| formula | method | remark | result |
|---|---|---|---|
| Ag on Ga2AsP(110) | r2SCAN with HSE06 band edges | this method failed a lab check: a barrier's change between two contacts on one III–V crystal; this method failed a lab check: a barrier's change between two nitrides or other such compounds on Si or Ge | n-SBH 1.17 eV; p-SBH 0.639 eV |
| hexagonal Ta4AlC3(0001) contact to monoclinic La2Si2O7(011) | r2SCAN+rVV10 with HSE06 band edges | this method failed a lab check: a barrier's change between two metals on one substrate | n-SBH 2.18 eV; p-SBH 4.77 eV |
| Ni2Si on AlP(110) | r2SCAN with HSE06 band edges | this method failed a lab check: a barrier's change between two contacts on one III–V crystal; this method failed a lab check: a barrier's change between two nitrides or other such compounds on Si or Ge | n-SBH 0.565 eV; p-SBH 1.69 eV |
| In(101)/bixbyite-type Sc2O3(110) | r2SCAN+rVV10 with HSE06 band edges | - | n-SBH 1.83 eV |